{"formula": "the gas-phase abstraction MoHCp(CO)3 + NH2 → MoCp(CO)3 + NH3", "xc": "r²SCAN-D4//ωB97X-D3(BJ)", "remark": "the same calculation in ωB97M-V missed its lab check on transition metals' reaction enthalpies", "enthalpy change from reactants to products at 298 K [kJ mol⁻¹]": -149.1}